Computed values

Crystal & Space group & Method & Result \\
\hline
C17H19ClN2S & Pc & r2SCAN+rVV10 shifted to the HSE06 gap & n$_b$(589 nm) 1.72; refractive index for 589 nm light polarised at an angle of 3° to the a-axis 1.80; refractive index at 589 nm for light polarized nearly perpendicular to the ab plane 1.89 \\
Ba3PbBr4F4 & P4mm & r2SCAN+rVV10 shifted to the HSE06 gap & refractive index for 589 nm light polarised normal to the c axis 1.93; refractive index for 589 nm light polarised parallel to the c-axis 1.90 \\
PbCd$_3$Cl$_8$ & #166 & r2SCAN+rVV10 shifted to the HSE06 gap & refractive index for 589 nm light polarised normal to the c axis 1.96; refractive index for 589 nm light polarised parallel to the c-axis 1.89 \\
CdCrF$_6$ & #148 & r2SCAN+U shifted to the HSE06 gap & refractive index for 589 nm light polarised normal to the c axis 1.64; refractive index for 589 nm light polarised parallel to the c-axis 1.65 \\
Sb$_2$TeSe$_2$ & #160 & r2SCAN shifted to the HSE06 gap+SOC & refractive index for 589 nm light polarised normal to the c axis 4.81; refractive index for 589 nm light polarised parallel to the c-axis 6.24 \\
Li2CeYTe4 & P2/m & r2SCAN+rVV10 shifted to the HSE06 gap & refractive index along a* (λ = 589 nm) 2.78; n$_b$(589 nm) 2.92; refractive index for 589 nm light polarised parallel to the c-axis 2.92 \\
Nb$_2$Ru$_3$Sn$_2$ & #160 & r2SCAN shifted to the HSE06 gap & refractive index for 589 nm light polarised normal to the c axis 6.28; refractive index for 589 nm light polarised parallel to the c-axis 5.96 \\
TlNi2S3 & R-3m & r2SCAN shifted to the HSE06 gap & refractive index for 589 nm light polarised normal to the c axis 4.33; refractive index for 589 nm light polarised parallel to the c-axis 4.42 \\
FrMnVF$_6$ & #74 & r2SCAN+U shifted to the HSE06 gap & refractive index for 589 nm light polarised parallel to the a-axis 1.55; n$_b$(589 nm) 1.52; refractive index for 589 nm light polarised parallel to the c-axis 1.56 \\
C11H17CoNO7S2 & C2/c & r2SCAN+rVV10 shifted to the HSE06 gap & refractive index (589 nm, 42° from c) 1.55; refractive index for 589 nm light polarised at an angle of 28° to the a-axis 1.76; n$_b$(589 nm) 1.78 \\
C$_{12}$H$_6$Br$_4$O$_4$S & #15 & r2SCAN+rVV10 shifted to the HSE06 gap & refractive index (589 nm, 31° from c) 1.84; n$_b$(589 nm) 1.87; refractive index for 589 nm light polarised at an angle of 28° to the a-axis 2.09 \\
CsSrGaF$_6$ & #149 & r2SCAN shifted to the HSE06 gap & refractive index for 589 nm light polarised normal to the c axis 1.40; refractive index for 589 nm light polarised parallel to the c-axis 1.39 \\